First-principles data

wurtzite CdO [P6_3mc]
functional: PBE
remark: doubtful
elastic modulus C44: 18.13 GPa
isotropic Poisson ratio (VRH): 0.407
polycrystalline longitudinal sound velocity: 4.301 km s⁻¹
polycrystalline transverse sound velocity: 1.699 km s⁻¹
Debye temperature from elastic constants: 222.1 K
experimental value: CdO (NaCl type, Fm-3m): Debye temperature 255 K (298 K, diffraction, X-ray Debye-Waller factors)

ZrHfSiGe [Pmm2]
functional: PET-OMAD-S (machine-learned potential)
ΔEf: -0.6 eV/atom